Calculated properties

Formula & Space group & Theory & Hole effective mass in the lightest direction [m_0] & Highest hole effective mass in any crystal direction [m_0] & Depth of the highest opposite-spin valence state below the valence band maximum [eV] & Vertical energy spacing from the valence band edge to the next band below [eV] \\
\hline
alpha-SrCN₂ & #62 & r²SCAN+rVV10 & 0.87 & 40.91 & 0.00 & 0.00 \\